Simulation summary

## Cs$_{3}$K$_{2}$AgSb$_{2}$ [R$\bar{3}$m, No. 166]
r2SCAN+SOC results
m$_{e}$*: 0.21 m_e

## Nb2Ni [I4/mcm]
HSE12 results
calculated band-gap energy: 0.00 eV